Simulation summary

- Hf2Zr2CN3 (P4mm): PET-OMat-S (machine-learned potential) formation energy per atom -1.62 eV per atom
- Pt4Pd4ZnAg (C2/m): GAM formation energy per atom -0.11 eV per atom